DFT results

Crystal; System; Theory; Remark; Result
Si(100)-(2×1), with one F on each dimer atom; "etch step (*Si)GeF3 + HF(g) → *SiH + GeF4(g) (HF breaking the last Ge-Si back bond; once the site has reacted with 2 F2; Ge in place of the reacting Si atom), 1.18 nm² cell"; transition-state theory on RPBE//r2SCAN+rVV10; r2SCAN+rVV10 missed its lab check on barriers; "log10 r (r in s⁻¹ per free site) from the gas phase at 1 Torr, 25 °C -30.2; log10 r (r in s⁻¹ per free site) from the gas phase at 1 Torr, 250 °C -16.1; log10 r (r in s⁻¹ per free site) from the gas phase at 1 Torr, 600 °C -8.4"
α-cristobalite SiO2(101) with 4.9 single silanols per nm²; "reaction O-MoCl4* + H2 → O-MoHCl3* + HCl (co-reactant's ligand exchange; following O-H* + MoCl5 → O-MoCl4* + HCl; the grafted Mo is bonded to one O of the surface), 1.63 nm² cell"; transition-state theory on HSE06-D3(BJ)//r2SCAN+rVV10; r2SCAN+rVV10 missed its lab check on barriers; "log10 r (r in s⁻¹ per free site), from the gas phase at 1 Torr and 100 °C -9.5; log10 r (r in s⁻¹ per free site), from the gas phase at 1 Torr and 200 °C -6.8; log10 r (r in s⁻¹ per free site), from the gas phase at 1 Torr and 300 °C -5.0; log10 r (r in s⁻¹ per free site), from the gas phase at 1 Torr and 400 °C -3.8"